DFT results

Q: What does DD-PBE0 on HSE06 geometries give for a Cr$_{Si}$ center in zinc blende GeSi (an ordered alloy, charge -1, spin 3/2, about C3v symmetry, nucleus: Si with 4 Ge at 2.37 to 2.40 Å, 4.07 Å from the atom with the most spin, mean of 3 alike) (remark: may be spin-contaminated)?
A: The spin density integrated over the atom's Voronoi cell is 0.018 electrons.